First-principles data

| Compound | Case | Functional | Remark | Segregation energy from the film's middle (negative if favorable) [eV per Ce] |
|---|---|---|---|---|
| free-standing (001) slab of polar orthorhombic (Pca21) HfO2 with 6 cation layers | polar c axis, 1×2 cell, 2 OH⁻ on the P+ face, 2 H⁺ on the P− face and 1 Ce_Hf per 52 Å², Ce in the P+ surface cation layer | PBEsol on r2SCAN+rVV10 geometries | the same calculation in r2SCAN+rVV10 missed its lab check; includes a lasting rearrangement of the host with the dopants in the middle | -0.751 |